1. β-Si3N4(0001) with 6.0 NH2 and 6.0 NH per nm², surface N atom (bonded to 2 H and Si, and to Hf of the adsorbate; donating an H bond to N; 0.1 Å above the adsorbate-free surface's top heavy atom; one of 2 alike) beside the adsorbed product of the step Hf-N-H* + SiH2I2 → Hf-N-SiH2I* + HI (earlier: HfCl4 binds at N-H and loses Cl as HCl, then NH3 replaces the grafted group's Cl with NH2, releasing HCl (three times)), coverage 0.67 per nm²: r2SCAN+rVV10 (remark: the product may have lower forms) bond length N-H 1.01 Å, bond length N-Si 1.74 Å, bond length N-Hf (to the adsorbate) 2.50 Å, hydrogen-bond length from H to its acceptor (donated to N) 2.30 Å
2. the gas-phase dissociative electron attachment e⁻ + Si(CH2tBu)F3 → SiF3⁻ + CH2tBu: r2SCAN-D4//ωB97X-D3(BJ) (remark: not checked against measurements) thermochemical threshold energy at 0 K 1.74 eV
3. a-In–Ga–Zn–O with cation ratio In:Ga:Zn = 2:1:3, Zn atom (neighbours O at 1.87, 1.98, 1.98 and 2.06 Å; nearest metal Zn at 2.60 Å; 4.36 Å from the defect) at interstitial H (charge 0; as H on metal; nearest metals Zn at 1.7 Å, Zn at 1.8 Å, Zn at 2.1 Å, Zn at 3.5 Å and Ga at 3.5 Å): HSE06 on r2SCAN geometries (remark: a learned potential made the glass; the structure isn't a minimum in HSE06; this form is never the stable one in HSE06) net s spin on the atom (in its PAW sphere) -0.007 electrons, net p spin on the atom (in its PAW sphere) -0.002 electrons, net d spin on the atom (in its PAW sphere) 0.025 electrons
4. gas-phase reaction Ti(iBu)(NMe2)3 → TiH(NMe2)3 + Me2C=CH2: ωB97M-V//PBE0-D3(BJ) (remark: not checked against measurements) activation enthalpy at 298 K (one step) 136.5 kJ/mol, Gibbs energy of activation at 298 K and 1 bar (one step) 139 kJ/mol, Gibbs energy of activation at 500 K and 1 bar (one step) 140 kJ/mol, Gibbs energy of activation at 700 K and 1 bar (one step) 141 kJ/mol
5. amorphous In-Zn mixed oxide with a molar In-to-Zn ratio of 1:1, O atom (bonded to 2 In and 2 Zn; 3.19 Å from the defect) at an O vacancy holding one H (charge -1; as H on metal; the missing O was bonded to 2 In and 1 Zn; nearest metals In at 1.6 Å, In at 1.8 Å, Zn at 2.3 Å, In at 3.2 Å and In at 3.3 Å): DFT-r2SCAN (remark: such values missed their lab check; a learned potential made the glass; the structure isn't a minimum in HSE06; it may ionize in a larger cell; metals trap two of the electrons, and in HSE06 such forms are almost never as stable as charge +1; the sign means little, as η is near 1) quadrupole coupling C_Q of ¹⁷O 1.90 MHz, field-gradient asymmetry η 0.94
6. SiMe3F adsorbed on bare Cu(111), coverage 1.14 per nm², intact: r2SCAN+rVV10 net Bader charge on the adsorbate -0.06 e, work function change on adsorption -0.94 eV
7. CH3CHCH2 adsorbed on Si-terminated C49-TiSi2(021) (axes a < c < b): detailed balance with unit sticking on optB88-vdW//rev-vdW-DF2 (remark: the same calculation in rev-vdW-DF2 missed its lab check on binding energies) log10 of the desorption rate constant in s⁻¹ (200 °C) 6.7, log10 of the desorption rate constant in s⁻¹ (300 °C) 8.6, log10 of the desorption rate constant in s⁻¹ (400 °C) 9.9
8. gas-phase reaction C6H6 → cyclo[CCCHCHCHCH] + H2: optB88-vdW//PBE0-D3(BJ) (remark: not checked against measurements) reaction enthalpy at 298 K 362.8 kJ/mol